rhombohedral strontium gadolinium rhodium oxide Sr3GdRhO6 in R-3c, No. 167 by r2SCAN meta-GGA → C11 182 GPa, C12 75.7 GPa, C13 71.1 GPa, C33 265 GPa, C44 69.1 GPa, C14 10.4 GPa
orthorhombic chromium phosphide Cr8P5 in Amm2, No. 38 by r2SCAN meta-GGA → C44 61.0 GPa, C55 92.7 GPa, C66 70.7 GPa
orthorhombic La-Ag-Ga compound La2AgGa3 in Fmmm, No. 69 by r2SCAN meta-GGA → C44 49.4 GPa, C55 30.4 GPa, C66 31.3 GPa
orthorhombic nickel indium niobium sulfide NiInNbS3 in Cmcm, No. 63 by r2SCAN meta-GGA → C44 9.0 GPa, C55 42.1 GPa, C66 27.0 GPa
MnCr2Te6 in C2/m by r2SCAN+rVV10 → C44 17.0 GPa, C55 12.3 GPa, C66 20.1 GPa, C15 1.8 GPa, C25 3.0 GPa, C35 9.7 GPa
orthorhombic strontium iron indium oxide Sr2FeInO5 in Cmc21, No. 36 by r2SCAN+U → C44 55.2 GPa, C55 52.4 GPa, C66 66.2 GPa
orthorhombic ruthenium aluminum phosphide Ru6Al5P in Immm, No. 71 by r2SCAN meta-GGA → C44 121 GPa, C55 126 GPa, C66 115 GPa
monoclinic ordered Sr3BiAs0.5P0.5 in P21/c, No. 14 by r2SCAN+rVV10 → C46 -0.4 GPa